First-principles data

Compound & System & Theory & Remark & Bader charge of C (ground state) [e] & Bader charge of C (with the core hole, counting its charge) [e] & Adsorbate's gain of Bader electrons with the core hole (which overstates the charge transfer) & Range of the initial-state C 1s shifts over the like atoms (highest less lowest) [eV] \\
\hline
monoclinic HfO2(-111) hydroxylated to 2.3 bridged and 2.3 terminal OH groups/nm² & C atom (in C4H12N2Zr; bonded to 3 H and N; one of 4 alike) of the adsorbed product of the step O-H* + O-Zr(NMe2)3* → (O)2Zr(NMe2)2* + HNMe2 (earlier: Zr(NMe2)4 binds at O-H and loses NMe2 as HNMe2), coverage 0.76 × 10¹⁴ cm⁻² & r²SCAN on r²SCAN+rVV10 geometries & the product may have lower forms & 0.42 & -0.74 & 0.16 & 0.42 \\
bare β-Si3N4(0001) & C atom (bonded to 3 H and C; 2.0 Å above the adsorbate-free surface's top heavy atom; one of 7 alike) of intact adsorbed Ti(OiPr)4, coverage 0.67 per nm² & r²SCAN on r²SCAN+rVV10 geometries & the surface is metastable, as it has a lower form & -0.03 & -1.14 & 0.13 & 0.48 \\